{"formula": "V4AgS8(001) surface", "sg": "I-4m2, tetragonal", "case": "9.6-Å-thick slab", "xc": "MACE-MPA-0 (machine-learned potential)", "surface energy [J/m²]": 0.12}
{"formula": "SrNiAl2(11-20) surface", "sg": "R3m, rhombohedral", "case": "4.2-Å-thick slab", "xc": "PBEsol", "surface energy [J/m²]": 1.12}
{"formula": "Ta4NiP(101) surface", "sg": "P4/mcc, tetragonal", "case": "5.7-Å-thick slab", "xc": "r2SCAN+rVV10", "surface energy [J/m²]": 2.98}
{"formula": "LaNiRuGe2(100) surface", "sg": "I-4m2, tetragonal", "case": "8.1-Å-thick slab", "xc": "LDA", "remark": "doubtful: it includes the strain energy of another functional's geometry", "surface energy [J/m²]": 1.61}